When D022 TaAl3 (space group I4/mmm) (+2% uniaxial strain along [110], other dimensions held) is calculated with rev-vdW-DF2, the mean density of states in a window of roughly ±0.2 eV centred on E<sub>F</sub> is 0.159 states/eV per atom and the Fermi-surface average of v<sub>F</sub> is 3.380 10⁵ m/s.